First-principles data

Formula, Space group, Case, Method, Remark, D(E) averaged from about 0.4 eV below to about 0.4 eV above E_F [states/eV per atom]
Al4Cu2Ni, I4/mmm, "neutral Al_Ni, 28-site supercell", OFR2, -, 0.261
AgFr2F6, Fm-3m, "neutral Va_Ag, 36-site supercell", HSE, "doubtful: the average over energy may be far from the value at the Fermi level itself, and can even change the other way", 1.196